Calculated properties

When CaLa2ZrO6 (space group P2_1/c, monoclinic) is calculated with HSE06, the calculated energy band gap is 6.16 eV. We ran r2SCANh on InGa14SbO24 (space group P1, triclinic) and found that its calculated energy band gap is 2.21 eV. When Ca2Zr10Bi2N5 (space group I-4m2, tetragonal) is calculated with r²SCAN, the calculated energy band gap is 0.00 eV. When La3InSe6 (space group Cmc21) is calculated with DD-r2SCANH with spin-orbit coupling, the calculated energy band gap is 2.83 eV. We ran r²SCAN on CoNi2OsRhPt4 (space group I4mm, tetragonal) and found that its calculated energy band gap is 0.00 eV. We ran an optimally tuned hybrid with spin-orbit coupling on RbPb4(AsO4)3 (space group P63) and found that its calculated energy band gap is 5.27 eV. When Al2V3O8 (space group P4_32_12, tetragonal) is calculated with r²SCAN, the calculated energy band gap is 0.16 eV. We ran r2SCAN+rVV10 on ZnGa2Se2S2 (space group P-42m) and found that its calculated energy band gap is 1.91 eV.